DFT results

Task: estimate the r2SCAN meta-GGA result for Si-site Sb (SbSi) in beta-silicon nitride (charge +1, atom: N with 2 Si at 1.73 to 1.74 Å and 1 Sb at 1.93 Å, 1.9 Å from the defect).
Answer: Bader charge of N (ground state) -2.01 e and change in the Bader charge of N (from the perfect crystal) 0.30 e